DFT results

Compound	Symmetry	Case	Theory	Surface formation energy [J m⁻²]
tungsten digermanide	I4/mmm	(100) surface plane, 6.6-Å-thick slab	PET-OMAD-S (machine-learned potential)	2.16
AgCrTe2	P-3m1	(11-20) surface plane, 8.3-Å-thick slab	DFT (PBEsol)	0.52